Calculated properties

Formula & Case & Functional & Remark & Standard deviation over sites at the top of the valence band of the formation energy (charge +2) [eV] \\
\hline
self-trapped hole center in the peroxide configuration (q = +2) in a low-density (5.24 g/cm³) a-InGaZnO$_4$ model & Fermi level at the conduction band minimum, against the perfect film & HISS & a learned potential made the glass; not checked against measurements, and a related check on crystals missed & 0.45 \\